## delafossite AgAlO2 (space group R-3m), -0.75% strain applied along the [11-20] axis
DFT-r2SCAN results
m_e*: 0.52 m0

## orthorhombic BaCaZr2O6 (space group Amm2), constrained to the BaCaTi2O6 lattice
DFT-r2SCAN results
m_e*: 0.51 m0

## monoclinic C3H5AuClN (space group P2_1/m), pressurized to 8 GPa
rVV10 results
remark: doubtful: the cell isn't fully relaxed
m_e*: 1.61 m0

## monoclinic ZrTeSe4 (space group C2/m)
r²SCAN+D3(BJ) results
m_e*: 0.16 m0